Within r2SCAN, a (10-10)-oriented surface of PdLi2 (No. 191) is found to have an E_surf of 0.74 J m⁻².
Within r²SCAN+rVV10, ClF5 (No. 36) is found to have a volumetric mass density of 2.70 g/cm3, a ΔE vs. competing phases of -203 meV/atom and an atomisation energy per atom of 1.68 eV per atom.
IrFe8 (No. 139) (double counting: fixed, kelvin: 600) was studied in r²SCAN+DMFT at 600 K with a fixed double counting, paramagnetic, where its DMFT bandgap Eg in the PM phase equals 0.0 eV.
Within HSEsol, CaSb2Te4 (No. 166) is found to have a computed smallest direct gap of 0.79 eV, a computed electronic band gap Eg with SOC included of 0.43 eV, a volumetric mass density of 5.90 g/cm3 and a ΔE vs. competing phases of 43 meV/atom.
Within r2SCAN, Mg2GeSiN4 (No. 31) is found to have an E_f of -1.00 eV per atom.
LiFe8O12 (P1) was studied in r²SCAN+U, where its E_f equals -1.73 eV per atom.
Within r2SCAN, the (101) surface of Li2Sr3Sc2O5S2 (I4/mmm) is found to have an E_surf of 1.01 J m⁻².
K2PbIn2O6 (C2/m) was studied in the RPA on the volume (on r²SCAN's orbitals), where its RPA atomic volume equals 15.90 Å^3/atom.